When the gas-phase abstraction Rh(EtCp)(CO)2 + H → Rh(cyclo[C(CH2CH2)CHCHCHCH])(CO)2 + H2 is calculated with ωB97M-V//ωB97X-D3(BJ) (remark: this method missed its lab check on transition metals' reaction enthalpies), the enthalpy change of the reaction at 298 K is -8.0 kJ mol⁻¹, the Gibbs free energy of the products relative to the reactants at 100 °C and 1 bar is -17.7 kJ mol⁻¹, the Gibbs free energy of the products relative to the reactants at 200 °C and 1 bar is -20.8 kJ mol⁻¹, the Gibbs free energy of the products relative to the reactants at 300 °C and 1 bar is -24.0 kJ mol⁻¹ and the Gibbs free energy of the products relative to the reactants at 400 °C and 1 bar is -27.4 kJ mol⁻¹.
We ran hybrid DFT (HSE06) on the hafnium–yttrium complex (Hf(La)–Y(La)) in hexagonal La2O3 (charge 0, spin 1/2, about C1 symmetry, nucleus: La with 7 O at 2.37 to 3.11 Å, 3.62 Å from the atom with the most spin) (remark: the isotropic part lacks core polarization) and found that its ¹³⁹La Fermi contact hyperfine coupling is 51.9 MHz and its lanthanum-139 axial hyperfine parameter b (with A∥ = a + 2b) is 7.64 MHz.